Simulation summary

r2SCAN+rVV10 run on silicon-rich amorphous SiN:H network in which H makes up 13% of the atoms (Si52N56H16 cell), one HF molecule, at one cell's lowest site, centred 2.36 Å from the nearest atom of the undisturbed glass, closest contact H to N 1.64 Å, at rest (remark: the glass is a bond-switching model; for the intact gas, which may also react with the glass) finished: highest harmonic frequency from the guest-only partial Hessian = 2940 1/cm, 2nd highest guest harmonic frequency in the frozen-host approximation = 960 1/cm, 3rd highest guest harmonic frequency in the frozen-host approximation = 840 1/cm, 4th highest harmonic vibrational wavenumber of the guest in the rigid glass = 220 1/cm, 5th highest harmonic vibrational wavenumber of the guest in the rigid glass = 120 1/cm, 6th highest harmonic vibrational wavenumber of the guest in the rigid glass = 100 1/cm
r2SCAN+rVV10 run on amorphous Al3O3N, one Ne atom, at one cell's bottleneck, in a ring of 6 Al, 3 N and 3 O atoms, centred 1.12 Å from the nearest atom of the undisturbed glass, closest contact Ne to Al 2.12 Å, at the transition state (remark: a learned potential made the glass; bonds of the glass change; the top is approximate, as no saddle converged) finished: highest harmonic frequency from the guest-only partial Hessian = 450 1/cm, 2nd highest guest harmonic frequency in the frozen-host approximation = 300 1/cm
r2SCAN+rVV10 run on a-Y2Si2O7, one triplet O2 molecule, at one cell's lowest site, centred 2.42 Å from the nearest atom of the undisturbed glass, closest contact O to O 2.53 Å, at rest (remark: a learned potential made the glass; the search can miss sites where the gas takes an electron or reacts) finished: highest harmonic frequency from the guest-only partial Hessian = 1570 1/cm, 2nd highest guest harmonic frequency in the frozen-host approximation = 250 1/cm, 3rd highest guest harmonic frequency in the frozen-host approximation = 230 1/cm, 4th highest harmonic vibrational wavenumber of the guest in the rigid glass = 180 1/cm, 5th highest harmonic vibrational wavenumber of the guest in the rigid glass = 150 1/cm, 6th highest harmonic vibrational wavenumber of the guest in the rigid glass = 110 1/cm
r2SCAN+rVV10 run on amorphous organosilicate dielectric (SiCOH) containing one -CH3 group per silicon atom (simulated as Si22C22O33H66), one Cl2 molecule, at one cell's lowest site, centred 1.91 Å from the nearest atom of the undisturbed glass, closest contact Cl to H 2.68 Å, at rest (remark: the glass is a bond-switching model; for the intact gas, which may also react with the glass) finished: highest harmonic frequency from the guest-only partial Hessian = 530 1/cm, 2nd highest guest harmonic frequency in the frozen-host approximation = 100 1/cm, 3rd highest guest harmonic frequency in the frozen-host approximation = 90 1/cm, 4th highest harmonic vibrational wavenumber of the guest in the rigid glass = 70 1/cm, 5th highest harmonic vibrational wavenumber of the guest in the rigid glass = 60 1/cm, 6th highest harmonic vibrational wavenumber of the guest in the rigid glass = 40 1/cm
r2SCAN+rVV10 run on x = 1.75 composition of a-SiOₓ modeled by Si40O70, one NH3 molecule, at one cell's lowest site, centred 2.29 Å from the nearest atom of the undisturbed glass, closest contact H to O 1.94 Å, at rest (remark: the glass is a bond-switching model) finished: highest harmonic frequency from the guest-only partial Hessian = 3530 1/cm, 2nd highest guest harmonic frequency in the frozen-host approximation = 3480 1/cm, 3rd highest guest harmonic frequency in the frozen-host approximation = 3390 1/cm, 4th highest harmonic vibrational wavenumber of the guest in the rigid glass = 1640 1/cm, 5th highest harmonic vibrational wavenumber of the guest in the rigid glass = 1620 1/cm, 6th highest harmonic vibrational wavenumber of the guest in the rigid glass = 1340 1/cm
r2SCAN+rVV10 run on a-Hf2Si2O5N2, one H2O molecule, at one cell's lowest site, centred 2.17 Å from the nearest atom of the undisturbed glass, closest contact H to O 1.76 Å, at rest (remark: a learned potential made the glass; for the intact gas, which may also react with the glass) finished: 7th highest harmonic vibrational wavenumber of the guest in the rigid glass = 370 1/cm, 8th highest harmonic vibrational wavenumber of the guest in the rigid glass = 320 1/cm, 9th highest harmonic vibrational wavenumber of the guest in the rigid glass = 240 1/cm
r2SCAN+rVV10 run on amorphous SiOₓ with x = 1.5 (modelled as Si44O66), one He atom, at one cell's bottleneck, in a ring of 10 Si and 9 O atoms, centred 2.55 Å from the nearest atom of the undisturbed glass, closest contact He to O 2.58 Å, at the transition state (remark: the glass is a bond-switching model) finished: highest harmonic frequency from the guest-only partial Hessian = 230 1/cm, 2nd highest guest harmonic frequency in the frozen-host approximation = 200 1/cm
r2SCAN+rVV10 run on bond-switch-generated a-SiO2 of normal density, one NO molecule, at one cell's bottleneck, in a ring of 7 Si and 7 O atoms, centred 2.37 Å from the nearest atom of the undisturbed glass, closest contact N to O 2.50 Å, at the transition state (remark: the glass is a bond-switching model; the search can miss sites where the gas takes an electron or reacts; one of the path's saddles is unconfirmed, so the barrier may be too low) finished: highest harmonic frequency from the guest-only partial Hessian = 1960 1/cm, 2nd highest guest harmonic frequency in the frozen-host approximation = 240 1/cm, 3rd highest guest harmonic frequency in the frozen-host approximation = 230 1/cm, 4th highest harmonic vibrational wavenumber of the guest in the rigid glass = 190 1/cm, 5th highest harmonic vibrational wavenumber of the guest in the rigid glass = 160 1/cm